Simulation summary

Ba₂Si (dibarium silicide) (Pnma), Sr_Ba, Wyckoff position 4c at (0.15, 0.25, 0.58), growth conditions giving the defect its lowest formation energy; r2SCAN with HSE06 band edges; ΔE_f(q = 0) with the Fermi energy at the VBM: -0.04 eV
Ga7AlSb8 (F-43m), Si on Ga's site, site 4a at 0 0 0, in the growth that favours it most; r2SCAN+rVV10 with HSE06 band edges; ΔE_f(q = +1) with the Fermi energy at the VBM: 0.34 eV; ΔE_f(q = 0) with the Fermi energy at the VBM: 1.26 eV; ΔE_f(q = -1) with the Fermi energy at the VBM: 2.64 eV